## α-quartz SiO2, C_Si–Ge_Si, charge 0, atom: Ge with 4 O at 1.74 to 1.77 Å, part of the defect
r2SCAN results
Ge Bader charge q (ground state): 2.57 e

## a-InGaZnO4 (cooling rate 270 K/ps), In atom (bonded to 6 O at 2.05 to 2.50 Å), non-defective cell, melt-quench realization 2
r2SCAN results
remark: such values missed their lab check, which had only other elements; a learned potential made the glass
quadrupole coupling constant C_Q of ¹¹⁵In: 206 MHz
asymmetry ηQ of the quadrupole coupling tensor: 0.84

## gaseous Al(CF3)Cl⁺, singlet, rearranged, cation of: chloro(trifluoromethyl)aluminium
ωB97X-D3(BJ) results
distance between Al and C: 2.116 Å
distance between Al and Cl: 2.014 Å

## V_N in a TiN(001)/m-HfO2(010)/TiN(001) stack, site in the electrode's interface layer (interface 1), CN(Ti) = 5, 9.4×10¹³ cm⁻²
r2SCAN results
remark: one site in one model; not checked against measurements
ΔEf at the gate-electrode Fermi level, N2 molecules as reference: 3.16 eV

## post-reaction complex for the gas-phase ligand metathesis PtCl2(CO)2 + AlH(CH3)2 → PtHCl(CO)2 + Al(CH3)2Cl, spin-zero state
PW6B95-D3(BJ)//ωB97X-D3(BJ) results
remark: not checked against measurements
ΔH_298 with respect to the isolated reactants: -221.1 kJ/mol

## interstitial O2 molecule in 5:1:6 amorphous In-Ga-Zn oxide (ratio In:Ga:Zn)
DD-PBE0 results
remark: a learned potential made the glass; not checked against measurements, and a related check on crystals missed
(0/-2) transition level SD over void-adjacent sites: 0.17 eV
(0/-1) transition level SD over void-adjacent sites: 0.05 eV
(-1/-2) transition level SD over void-adjacent sites: 0.34 eV

## Hf0.5Zr0.5O2 in the tetragonal P42/nmc phase with 12.5% scandium and 12.5% tantalum substitution on the cation sublattice, 0 GPa, Hf12Zr12Sc4Ta4O64 quasirandom supercell, single configuration
r2SCAN+rVV10 results
mean Born effective charge on Sc atoms: 4.06 e
mean Born effective charge on Hf atoms: 5.32 e
mean Born effective charge on Zr atoms: 5.39 e
mean Born effective charge on Ta atoms: 6.18 e
mean Born effective charge on O atoms: -2.65 e

## gaseous BH2OC(CH3)(CHC(CH3)(O)), N2 bath gas at 100 Pa, reactant at 10 Pa
unimolecular rate theory on r2SCAN-D4//PBE0-D3(BJ) results
remark: the same calculation in ωB97M-V missed its lab check on main-group rates; faster routes may be missing
log10 of an upper bound on the total one-step unimolecular decomposition rate in s⁻¹ at 100 °C: -16.5
log10 of an upper bound on the total one-step unimolecular decomposition rate in s⁻¹ at 200 °C: -9.5
log10 of an upper bound on the total one-step unimolecular decomposition rate in s⁻¹ at 300 °C: -4.9
log10 of an upper bound on the total one-step unimolecular decomposition rate in s⁻¹ at 400 °C: -1.7
conservative (lower-bound) decomposition temperature, total one-step unimolecular rate of 0.01 s⁻¹: 390 °C

## Si•(O₂Si) dangling bond near the Si(111)/SiO2 boundary, 1.4 Å into the amorphous SiO2 from interface 1, total charge 0, reaction: Si• + NH3 → Si-NH2 + H
HSE06 results
remark: one path at one site in one model; the released atom ends up bonded, not free; an end point may not be fully relaxed; more than one step, with one saddle converged; not checked against measurements
transition-state energy relative to the isolated neutral dangling bond and gas-phase NH3: 0.38 eV

## isolated neutral Tc–Ag atom pair, lowest state found, impact parameter b = 0, vs. Ecm
scalar-relativistic LDA results
remark: not checked against measurements
internuclear separation at closest approach for E = 1 eV: 1.936 Å
internuclear separation at closest approach for E = 3 eV: 1.839 Å
internuclear separation at closest approach for E = 10 eV: 1.650 Å
internuclear separation at closest approach for E = 30 eV: 1.418 Å
internuclear separation at closest approach for E = 100 eV: 1.152 Å
internuclear separation at closest approach for E = 300 eV: 0.919 Å

## B2 MgAg, r2SCAN-optimized geometry
LAK results
Fermi velocity averaged over the Fermi surface: 14.1 ×10⁵ m/s

## oxygen vacancy (V_O) in amorphous indium gallium zinc oxide with In:Ga:Zn = 1:3:6, EF = E_CBM, μ = ½E(O2)
DD-PBE0 results
remark: a learned potential made the glass; not checked against measurements
standard deviation over samples of the lowest formation energy plus long-range migration barrier, charge +2: 0.40 eV

## electron-attachment-induced NH2 loss from gas-phase Si(NH2)2 giving Si(NH2)⁻
ωB97M-V//ωB97X-D3(BJ) results
remark: not checked against measurements; a ground state's spin is unsure
reaction threshold energy from thermochemistry at 0 K: 4.41 eV

## surface reaction C2H2_ads → CHC_ads + H_ads on single-crystal Pt(111)
optB88-vdW//rev-vdW-DF2 results
remark: not checked against measurements
reaction energy for separately adsorbed reactants and products: 0.78 eV

## Ti-doped polar orthorhombic HfO2 (Pca2₁) with Ti on 18.8% of cation sites, 0 GPa, Hf26Ti6O64 quasirandom supercell, single configuration
r2SCAN results
remark: not checked against measurements
average ion-clamped dielectric constant ε∞: 5.06

## unmodified HfO2(001) in the monoclinic phase, ordered monolayer of the carboxylic acid C5H10O2 (R-COOH → RCOO* + H*, R = butyl, H* on a surface anion), areal density 3.79 nm⁻², 1-molecule supercell
BEEF-vdW on rev-vdW-DF2 geometries results
remark: not checked against measurements; includes a rearrangement of the surface
ΔE_rxn per molecule (vs uncoated surface + gas, negative if favourable): -1.87 eV

## interstitial H in amorphous In-Zn-O with an In/Zn atomic ratio of 1/2, simulation cell of 156 atoms, sample ID 2, Fermi level at the conduction band bottom, energies vs. ½H2
HISS results
remark: a learned potential made the glass; the activation energy is too high, to judge by measurements; corrected for the glass's own relaxation
ΔEf(min) + ΔEm(long-range) for charge state +1: 0.33 eV

## the aqueous cleavage of the Si-O bond of Si(C2H5)(OH)2-OSiH3 (a cluster model of a low-k film or a silane's monolayer) by F⁻, 3 further explicit waters, etchant at 1 mol/L, associative path
r2SCAN-D4/SMD//B3LYP-D4 results
remark: this method missed its lab check
Gibbs free energy of activation ΔG‡ at 25 °C for the greatest climb from the reactants or any previously reached minimum: 61.4 kJ/mol
common logarithm of the transition-state theory (TST) rate per bond per second in 1 molar etchant at 25 °C: 2.0

## the gas-phase dissociation Zr(NH2)(NMe2)2 → Zr(NMe2)2 + NH2
r2SCAN-D4//ωB97X-D3(BJ) results
remark: not checked against measurements; a ground state's spin is unsure
BDE(0 K): 4.31 eV

## gaseous C(OH), name: hydroxocarbon
B2GP-PLYP-D3(BJ)//ωB97X-D3(BJ) results
remark: not checked against measurements
vertical ionization energy: 8.61 eV
adiabatic ionization potential: 8.02 eV

## SiI4(ads) → SiI3(ads) + I(ads) on tetragonal MoSi2(112) (Si termination, Si precoverage 7.3 nm⁻²), 1.24 nm² of surface per periodic cell
r2SCAN+rVV10//rev-vdW-DF2 results
remark: the same calculation in rev-vdW-DF2 missed its lab check on clean surfaces' barriers; the search may have missed a lower arrangement of the layer; the clean surface was searched harder than the layer; it binds differently on the clean surface; the clean surface's value is doubtful
ΔEa,app (covered − clean), with gas-phase reference states: 0.89 eV

## amorphous In-Ga-Zn oxide (In:Ga:Zn = 3:1:2), O atom (bonded to 2 In and 2 Zn; 3.37 Å from the defect) (the lower in coupling of 2 such) at an O vacancy holding one H (charge +1; as H on metal; the missing O was bonded to 3 In; nearest metals In at 2.1 Å, In at 2.2 Å, In at 2.6 Å, Zn at 3.3 Å and Zn at 3.5 Å)
r2SCAN results
remark: such values missed their lab check; a learned potential made the glass
oxygen-17 quadrupolar coupling C_Q: -1.79 MHz
asymmetry ηQ of the quadrupole coupling tensor: 0.56

## antipolar orthorhombic (Pbca) Hf0.5Zr0.5O2 with Ce on 6.25% of the cation sites, stress-free, one quasi-random Hf15Zr15Ce2O64 cell
r2SCAN+rVV10 results
effective coordination number of O: 3.4
average bond distance of O to its bonded neighbors: 2.148 Å

## Sb-doped SnO2 (P42/mnm, 3.12% of Sn sites substituted, 8.6×10²⁰ cm⁻³), periodically repeated neutral dopants, lattice constants fixed at the undoped r2SCAN values, no SOC
HSE06 on r2SCAN geometries results
remark: not checked against measurements
impurity scattering potential for electrons (rms matrix element times cell volume) at q = 0.66 Å⁻¹ and 1.28 eV from the conduction band edge: 120 eV Å³

## a-Si:H with 10 at.% H (H12Si108 model), one NH3 molecule
PBE0-D3(BJ) on r2SCAN+rVV10 geometries results
remark: not checked against measurements; a learned potential made the glass; for the intact gas, which may also react with the glass; in some cells the gas only turns or shifts at the saddle, or the barrier is only a lower bound for its path, or a lower path may be missing, or the top is approximate, as no saddle converged, or what the saddle joins is unconfirmed, or another electronic state may be lower
permeation energy barrier ΔE_perm (top of the easiest pathway through the glass, with the free gas as zero), median value for 5 cells: 2.54 eV

## alpha-Ga2O3, Sn_Ga, +1 charge state, excluding phonon scattering by free carriers, isotropic average
PBEsol (partly with r2SCAN force constants) + T-matrix and Boltzmann transport results
remark: the same calculation in r2SCAN missed its lab check on dopants that give free carriers; the defect's scattering is probably a little low
critical defect density nc for a 10% loss of lattice thermal conductivity (LTC) at room temperature: 3e+20 cm⁻³

## bare TiN(100), bis(ethylcyclopentadienyl)ruthenium adsorbed on a full inhibitor layer of trichloro(propyl)silane (bound by Si(nPr)Cl3 → SiC3H7Cl2* + Cl*; 1.7 per nm²), less one molecule per cell,, 1.78 nm² cell
r2SCAN+rVV10 results
shortest C–Ti distance between the molecule and the surface (C in the molecule, Ti in the surface): 2.70 Å
precursor Ru height relative to the top of the undisturbed layer (highest heavy atom): -1.1 Å
net Bader charge on the adsorbed molecule: 0.02 e

## beta-Si3N4 (0001) surface, 6.0 NH2/nm² + 6.0 NH/nm², reaction N-H* + ZrCl4 → N-ZrCl3* + HCl (first ligand exchange), cell cross-section 1.50 nm² parallel to the surface
ωB97M-V//r2SCAN+rVV10 with a CCSD(T) cluster correction results
remark: not checked against measurements; other bonds change too
adsorption energy before reaction, E(adsorbed) − E(separated): -1.54 eV

## short-circuited metal-insulator-metal stack (metal: Ni(110), insulator: wurtzite AlN(0001)), 8 cation planes thick, fcc Ni strained to fit the film, abrupt single-domain model, at the interface that the polarization points away from
r2SCAN+rVV10 results
remark: not checked against measurements
areal density of contacts between nitrogen in the film and nickel in the electrode: 13.5 per nm²
closest N(film)···Ni(electrode) contact: 1.89 Å
average N–Ni contact length (N in the film, Ni in the electrode): 2.01 Å
areal density of contacts between aluminum in the film and nickel in the electrode: 15.0 per nm²
closest Al(film)···Ni(electrode) contact: 2.47 Å
average Al–Ni contact length (Al in the film, Ni in the electrode): 2.69 Å

## reaction Ti(CH3)2Cp2* → Ti(cyclo[CCHCHCHCH])(CH3)2(Cp)* + H* on Si-terminated C54-TiSi2(111) precovered with 17.6 Ti per nm², 1.82 nm² of surface per periodic cell
rev-vdW-DF2 results
remark: this method missed its lab check on clean surfaces' barriers; the program warned about an electronic state; it may split as it lands; the barrier may be too low, as DFT didn't follow the whole path
activation energy from the adsorbed reactant: 0.07 eV

## amorphous In-Ga mixed oxide with a molar In-to-Ga ratio of 1:2, nearest metal to an H on metal at interstitial H (charge -1)
LAK on r2SCAN geometries results
remark: such values missed their lab check, which had only other elements; a learned potential made the glass; some sites include a lasting rearrangement of the glass; most sites probably have a lower form
mean magnitude of the ¹¹⁵In quadrupolar coupling constant C_Q over 4 sites where that atom is In: 257 MHz
unsigned quadrupolar coupling C_Q of the ¹¹⁵In nucleus, lowest value among 4 sites where the species is In: 202 MHz
max. absolute ¹¹⁵In QCC (C_Q, 4 In sites): 364 MHz
1σ width of the distribution of indium-115 quadrupolar coupling (C_Q) magnitudes over 4 In sites: 75 MHz

## cubic MgO [Fm-3m, cubic], Ni_i
DD-RSH-CAM results
remark: a lower state may be missing; less sure for a partly filled d or f shell; the host's gap may be too wide; this method missed its lab check
E(2+/+) - E_VBM: 4.23 eV
E_CBM - E(2+/+): 4.30 eV
E(+/0) - E_VBM: 6.77 eV
E_CBM - E(+/0): 1.76 eV